First-principles data

According to DFT-r2SCAN, Pd6PtIn2 in Fmmm, orthorhombic has a mean Bader basin volume (Pd) of 16.2 Å³, a mean Bader basin volume (Pt) of 18.2 Å³ and a mean Bader basin volume (In) of 14.3 Å³.

According to DFT-r2SCAN, Rh2In2Sn in P-3m1, trigonal has a shear modulus of 55.5 GPa, a Young's modulus of 146 GPa, a Poisson ratio of 0.32, a density of 9.62 g/cm³, a hydrostatic bulk modulus of 135 GPa and a universal anisotropy index of 0.04.

According to r2SCAN+rVV10, C16H14Cl2CuN4S2 in P2_1/c, monoclinic has an elastic constant (C44) of 4.2 GPa, an elastic constant (C55) of 3.8 GPa, an elastic constant (C66) of 5.8 GPa, an elastic constant (C15) of 1.4 GPa, an elastic constant (C25) of 3.3 GPa and an elastic constant (C35) of -2.1 GPa.

According to DFT-r2SCAN, ScRh4Sn6 in I-42m, tetragonal has a states at the Fermi level per eV per atom of its element (Sc 3d) of 1.07, a states at the Fermi level per eV per atom of its element (Rh 4d) of 0.48, a states at the Fermi level per eV per atom of its element (Sn 5s) of 0.030 and a states at the Fermi level per eV per atom of its element (Sn 5p) of 0.30.

At the DFT-r2SCAN level, YSc5Ni4 in P4/mmm, tetragonal shows a unscreened plasma energy of free electrons of 4.89 eV, a least unscreened plasma energy over polarisations of 4.27 eV, a lowest plasmon of 13.01 eV, a plasmonic quality −ε1/ε2 at 633 nm of 0.20, a sunlight absorbed by an opaque piece of 43 % and a daylight through a 10 nm film of 44 %.

At the r2SCAN+rVV10 level, Tl4PoCl2 in I-42d, tetragonal shows a computed least direct gap with spin-orbit coupling of 0.82 eV.

At the r2SCAN shifted to the HSE06 gap level, K2EuNb5O15 in Pbam, orthorhombic shows a computed onset above band gap of 0.33 eV, an onset of direct absorption at 10 per μm of 3.68 eV, a direct absorption at 589 nm of 0.00 per μm and an efficiency of an ideal solar cell 0.5 μm thick by direct absorption of 5.9 %.

At the r2SCAN+rVV10 level, Rb2KYBr6 in P21/c shows a formation energy of -2.1 eV/atom.

According to r2SCAN+U, BiZnCrO5 in P2_1/c, monoclinic has a sizes of spin moments (with spin-orbit coupling, Cr) of 0.79 μB and a net spin moment (with spin-orbit coupling) of 0.99 μB per formula unit.

At the DFT-r2SCAN level, Zr6CO in R32, rhombohedral shows a states at the Fermi level per eV per atom of its element (Zr 4d) of 1.01, a states at the Fermi level per eV per atom of its element (C 2p) of 0.22 and a states at the Fermi level per eV per atom of its element (O 2p) of 0.050.

At the DFT-r2SCAN level, Na2ZnSe2 in Ibam, orthorhombic shows a nearest neighbours (Zn–Se) of 2.48 Å and a nearest neighbours (Na–Se) of 2.91 Å.

At the r2SCAN+rVV10 level, CaZrBi in I4/mmm shows a quadrupole coupling size (Zr) of 20.9 MHz, a highest NQR line (Zr) of 5.69 MHz, a field gradient Vzz (Bi) of 4.89 ×10²¹ V/m², a field gradient's asymmetry (Bi) of 0.00, a quadrupole coupling size (Bi) of 49.9 MHz and a highest NQR line (Bi) of 8.31 MHz.